DFT results

[r2SCAN] Cs4NaLi3Se4 in I-42m: static dielectric constant = 9.0
[r2SCAN] Mg₃Zn₂S₂SeTe₂ in Cm: static dielectric constant = 8.4
[r2SCAN] Na₃LiH₄Se₄ in P1: static dielectric constant = 4.9
[r2SCAN] BaCaIn₂Al₂Te₈ in P422, (001)-plane biaxial strain: -1%: static dielectric constant = 12.0
[PBEsol] Mg₂KGaS₄ (magnesium potassium gallium sulfide) in I4̄2m: static dielectric constant = 8.4
[PBEsol] Cs2Te in Pnma: static dielectric constant = 9.3
[r2SCAN+D3(BJ)] Hg3GeS4 in P1: static dielectric constant = 19.4
[r2SCAN] Cd2YPO6 in R-3: static dielectric constant = 27.9
[PBEsol] CsRbBi₂S₄ (cesium rubidium bismuth sulfide) in C2: static dielectric constant = 13.6
[PBEsol] Ti3Si4C7 in R3m, +1% biaxial strain in the (10-10) plane (remark: doubtful): static dielectric constant = 19.4
[PBEsol] RbNaZnO₂ (rubidium sodium zinc oxide) in C2/c: static dielectric constant = 12.4
[r2SCAN+D3(BJ)-ATM] α-PbO2-type GeO₂, [010], [100] shear strain component = +3%: static dielectric constant = 13.1 [measured: unstrained GeO2 (phase not stated): static permittivity = 7.44 (in the basal plane, 298 K, infrared)]
[r2SCAN+D3(BJ)] anatase-type ZrO₂: static dielectric constant = 14.9 [measured: ZrO2 (phase not stated): static permittivity = 25 (gate dielectric)]
[r2SCAN] Mg₂Zn₂SSe₃ in P3m1, under uniaxial strain of -2% in the [112̄0] direction: static dielectric constant = 8.1
[PBEsol] Cs₂ScCl₅ (cesium scandium chloride) in P4/mmm: static dielectric constant = 7.5
[PBEsol] BeInAlTe₂Se₂ in C2 (remark: doubtful): static dielectric constant = 11.2